DFT results

[r2SCAN] Mg₂AlInP₂O₁₀ (space group #4) (remark: doubtful: the cell and its end members may not have kept one structure): energy of mixing from MgAlPO5 and MgInPO5 in the P21/c structure = 19.16 meV/atom